Crystal & Symmetry & Case & Theory & Remark & Result \\
\hline
BeLa7Ca16Sb8O48 & P1 & - & r2SCANh & - & enthalpy of formation -2.79 eV per atom \\
Hg7MoAs7P6 & R3 & (10-14)-oriented surface & r2SCAN & may be polar & surface energy σ 0.22 J/m² \\
BeGeSb2 & I-42d & - & HSE06 & - & theoretical bandgap 0.52 eV \\
SrLi3SiO3N & P-1 & - & r2SCAN & - & ρ 3.35 g/cm3; decomposition energy ΔEd (compound minus competing phases) 58 meV per atom; cohesive energy Ec 4.93 eV per atom \\
Zr9Hf5YO29Cl & P1 & - & SCAN & - & enthalpy of formation -3.66 eV per atom \\
VHgO3 & Pnma & - & r2SCAN+U & - & energy of the lowest non-ferromagnetic order relative to the ferromagnetic state -8 meV per magnetic atom \\
BeNiNb4Ta4Si2 & P4 & - & r2SCAN & - & enthalpy of formation -0.47 eV per atom \\
Nd3AlBr3 & Pm-3m & - & r2SCAN+rVV10 & - & shear elastic modulus 30 GPa; modulus of elasticity in tension 76 GPa \\
tricalcium dinitride (Ca3N2) & P-3m1 & - & r2SCAN & - & atomic volume 17.1 Å^3/atom \\
In2Mn6C3 & P42/m & - & r2SCAN & - & enthalpy of formation -0.03 eV per atom \\
NdYGaAlO6 & P-1 & - & r2SCAN & - & enthalpy of formation -3.27 eV per atom \\
CrAlZnS4 & P3m1 & - & r2SCAN & the magnetic order is undecided & maximum local magnetic moment 2.85 μB; volume magnetization μ0M 0.26 T; energy of the lowest non-ferromagnetic order relative to the ferromagnetic state 0.0 meV per magnetic atom \\
Mn2InTaO6 & R3 & - & r2SCANh & - & enthalpy of formation -2.39 eV per atom \\
Bi6CuNi & Pmn21 & - & r2SCAN & - & compression modulus 26 GPa \\
Mo5O12 & R-3c & - & r2SCAN+U & - & compression modulus 58 GPa \\
AuTi2N & Cmcm & (170)-oriented surface & r2SCAN & - & surface energy σ 1.83 J/m² \\
ordered Rb0.25K0.75CuSe & P-3m1 & - & HSE06 & - & theoretical bandgap 1.37 eV \\
Ir6Y7 & P4/mmm & - & r2SCAN & - & atomic volume 21.6 Å^3/atom \\
NaMo2O4F5 & C2 & - & HSE06+D3 & - & theoretical bandgap 5.40 eV \\
Rh16(BSO2)(BO3)15 & P1 & - & B3LYP & - & theoretical SOC-corrected band gap 2.51 eV; ρ 5.77 g/cm3; decomposition energy ΔEd (compound minus competing phases) 42 meV per atom \\
Mo3ZnSi5 & C2 & - & r2SCAN & - & enthalpy of formation -0.36 eV per atom \\
Ni5Ge3 & C2/c & (131)-oriented surface, nonmagnetic calculation & r2SCAN & - & workfunction 4.89 eV \\
CuNiThLaSi2 & P3m1 & (01-13)-oriented surface, nonmagnetic calculation & r2SCAN & - & surface energy σ 1.35 J/m² \\
vanadium(II) phosphate (V3(PO4)2) & R-3m & - & HSE06 & - & theoretical bandgap 3.74 eV \\
Hf4TlTe5 & P-6m2 & - & r2SCAN+rVV10 & - & enthalpy of formation -0.76 eV per atom \\
YCsO2 & P63/mmc & - & HSE06 & - & theoretical Eg (direct) 4.50 eV; theoretical SOC-corrected band gap 4.21 eV \\
Sc2ZrWRu4 & R-3m & - & r2SCAN & - & compression modulus 204 GPa \\
tau-Ni21Sc2B6 & - & - & r2SCAN & - & maximum local magnetic moment 0.42 μB; volume magnetization μ0M 0.04 T; magnitude of the spin polarization at the Fermi level 13 %; energy of the lowest non-ferromagnetic order relative to the ferromagnetic state 5 meV per magnetic atom \\
ordered CsTaTe1.5S1.5 & Cm & - & r2SCAN+rVV10 & - & atomic volume 38.1 Å^3/atom \\
MgSrSi2O6 & C2/c & (111)-oriented surface & r2SCAN & - & surface energy σ 1.08 J/m² \\
TaHfSe4 & P2/m & - & r2SCAN+rVV10 & - & atomic volume 23.6 Å^3/atom \\
HgCa8Ge15O40 & P1 & - & r2SCANh & - & theoretical bandgap 1.10 eV \\